First-principles data

[r²SCAN+rVV10] amorphous-state ZrF4, reaction Zr* + 4 F* + 3 SiBr4(g) → Zr vacancy + ZrFBr3(g) + 3 SiFBr3(g) at a top Zr atom (originally bonded to 6 F), periodic surface cell, 1.39 nm² in area (remark: this method missed its lab check on which materials etch; one site of one small amorphous model): ΔE_rxn per atom removed (overall reaction) = 1.86 eV